DFT results

1. V$_{6}$BiSb [P$\bar{6}$m2], biaxially strained by +3% in the (11$\bar{2}$0) plane, cell otherwise fixed: DFT-PBEsol electronic density of states near the Fermi level (within about 0.2 eV) 0.834 states/eV per atom
2. TiHfCN [R3m], [1$\bar{1}$00] axis strained uniaxially by +2.4%: DFT-PBEsol electronic density of states near the Fermi level (within about 0.2 eV) 0.308 states/eV per atom, mean Fermi velocity ⟨v$_{F}$⟩ 6.379 10⁵ m/s
3. MgInGe [F$\bar{4}$3m]: DFT (LDA) electronic density of states near the Fermi level (within about 0.2 eV) 0.594 states/eV per atom, mean Fermi velocity ⟨v$_{F}$⟩ 8.196 10⁵ m/s, C11 50.04 GPa, C12 49.69 GPa, C44 -16.65 GPa
4. Mg5In [P-62m], +1.6% biaxial strain in the (0001) plane: DFT-PBE (remark: doubtful) electronic density of states near the Fermi level (within about 0.2 eV) 0.424 states/eV per atom, energy difference ΔE with respect to the unstrained lattice 2.082 meV atom⁻¹
5. MoNiCuAl [Pmmm], biaxially strained by +1% in the (001) plane, cell otherwise fixed: DFT-PBEsol electronic density of states near the Fermi level (within about 0.2 eV) 1.061 states/eV per atom, mean Fermi velocity ⟨v$_{F}$⟩ 2.496 10⁵ m/s, energy difference ΔE with respect to the unstrained lattice 3.275 meV atom⁻¹, mean biaxial stress (tension positive) 4.029 GPa
6. WMoSb2I2 [P-6m2]: DFT (LDA) electronic density of states near the Fermi level (within about 0.2 eV) 0.920 states/eV per atom
7. ordered Hf$_{0.25}$Ti$_{0.75}$Si [Pmmm], 7.5 GPa: DFT (LDA) electronic density of states near the Fermi level (within about 0.2 eV) 0.472 states/eV per atom
8. Fe$_{2}$Pt$_{3}$ [R$\bar{3}$m], (0001)-plane biaxial strain: -0.5%: DFT (LDA) electronic density of states near the Fermi level (within about 0.2 eV) 1.247 states/eV per atom, spin polarization near the Fermi level -2.44 %, maximum local spin moment 2.369 μB, energy difference ΔE with respect to the unstrained lattice 1.122 meV atom⁻¹, mean biaxial stress (tension positive) -2.400 GPa
9. S [C2/m]: DFT-PBE (remark: doubtful) electronic density of states near the Fermi level (within about 0.2 eV) 0.392 states/eV per atom, mean Fermi velocity ⟨v$_{F}$⟩ 4.582 10⁵ m/s
10. rhenium ditelluride, isolated sheet: RPBE electronic density of states near the Fermi level (within about 0.2 eV) 0.655 states/eV per atom
11. LaAu [Cmcm], biaxially strained by +1% in the (001) plane, cell otherwise fixed: MS2 electronic density of states near the Fermi level (within about 0.2 eV) 0.742 states/eV per atom, mean Fermi velocity ⟨v$_{F}$⟩ 4.365 10⁵ m/s
12. Fe$_{3}$CoB$_{2}$ [Fmm2], (010)-plane biaxial strain: +0.8%: DFT (LDA) electronic density of states near the Fermi level (within about 0.2 eV) 0.779 states/eV per atom, spin polarization near the Fermi level -1.31 %, maximum local spin moment 1.601 μB, energy difference ΔE with respect to the unstrained lattice 1.767 meV atom⁻¹, mean biaxial stress (tension positive) 4.304 GPa